DFT results

1. LiYPt2Ga2 in P-3m1: r2SCAN meta-GGA field gradient Vzz (Pt) 23.9 ×10²¹ V/m², field gradient's asymmetry (Pt) 0.00
2. CoRhAl<sub>2</sub> in P4/mmm: r2SCAN with spin–orbit coupling orbital moments (spins along c, Co) 0.019 μB, orbital moments (spins along a, Co) 0.018 μB
3. Cu2CdSiTeSe3 in Cm: r2SCAN meta-GGA hole polaron mass 0.66 m_e
4. FeAt<sub>2</sub> in Ibam: r2SCAN+rVV10 shifted to the HSE06 gap direct absorption at 589 nm 24 per μm